Simulation summary

Task: estimate the r2SCAN+rVV10 with HSE06 band edges result for a gallium substitutional on germanium (Ga_Ge) in Ge4 Se1 Te3 in R3m (Wyckoff site 9b, x = 0.16, y = 0.84, z = 0.33, growth conditions minimizing the defect formation energy).
Answer: defect formation energy of the +1 charge state for E_F at the valence band edge 0.56 eV and defect formation energy of the -1 charge state for E_F at the valence band edge 0.86 eV

Q: What does DFT-r2SCAN give for Ni1 P2 Zr1(100) surface in P4/nmm (terminated by Ni1 P2 Zr1 over Ni1 P2 Zr1)?
A: The surface formation energy is 1.67 J m-2.

Q: What does r2SCAN+rVV10 with HSE06 band edges give for Br vacancy in PbIBr in Pnma (in the growth that favours it most) (remark: further charges may be stable)?
A: The defect formation energy of the +1 charge state for E_F at the valence band edge is -1.49 eV and the defect formation energy of the -1 charge state for E_F at the valence band edge is 3.20 eV.

Q: What does r2SCAN+rVV10 with HSE06 band edges give for a praseodymium substitutional on cadmium (Pr_Cd) in Cd1 Cu2 Se3 Sn1 Te1 in Cm (defect formation energy minimized over growth conditions)?
A: The defect formation energy at mid-gap is 1.36 eV.

Task: estimate the DFT-r2SCAN result for Au2 Ge2 Th1(101) surface in I4/mmm (terminated by Au over Ge).
Answer: work function 4.60 eV

Q: What does DFT-r2SCAN give for a neutral vacant platinum site (Va_Pt) in Ni7 Pt1 Si8 in P-1 (platinum chemical potential at its upper limit)?
A: The energy of formation is 2.59 eV.

Q: What does DFT-r2SCAN give for the (101) surface of YFe4Al8 in I4/mmm (ending in YFe2Al2 over Al)?
A: The work function is 3.86 eV.

Task: estimate the r2SCAN+rVV10 result for S3 Ti1(10-1) surface in P2_1/m (terminated by half a layer of S over Ti, half a layer of S and S, from the bulk band edges).
Answer: electron affinity 4.88 eV

Task: estimate the DFT-HSE06 result for Al1 O9 V3(10-1) surface in C2/c (terminated by O over O, from the bulk band edges).
Answer: ionization energy 10.09 eV

Task: estimate the r2SCAN+rVV10 result for the (100) surface of Ba2MgAs2 in Cmc21 (ending in Ba2MgAs2 over Ba2MgAs2).
Answer: calculated surface bandgap E_g 0.84 eV

Task: estimate the DFT-r2SCAN result for Ga1 Mg2 N4 Sb1(110) surface in Pmn2_1 (terminated by GaN over MgN, from the bulk band edges).
Answer: electron affinity 3.51 eV

Q: What does r2SCAN+rVV10 give for the Sr_Y + Y_Sr antisite pair in Ga1 Sr2 Te5 Y1 in Cmc2_1 (charge: 0)?
A: The close anti-site pair energy is 0.81 eV.